Computed values

When a surface O atom (bonded to 2 Si, and to Al of the adsorbate; 2.3 Å below the adsorbate-free surface's top heavy atom) beside intact adsorbed AlMe2(OiPr) on SiO₂ (amorphous, Si-CH₃ coverage 4.1 nm⁻²) (adsorption density 0.69 nm⁻²) is calculated with PBEsol ΔSCF on r2SCAN+rVV10 geometries (remark: its lab check passed, but had no case like this; one small patch, and a learned potential made the glass), the core-level O 1s binding energy (from the vacuum level of the adsorbate-free surface, calibrated to one measured line) is 537.27 eV and the core-level O 1s binding-energy shift (relative to the substrate's own line) is -0.04 eV.